Calculated properties

When gaseous LiCl⁺ (doublet, cation of: lithium chloride) is calculated with ωB97X-D3(BJ), the distance between the lithium and chlorine atoms is 2.376 Å.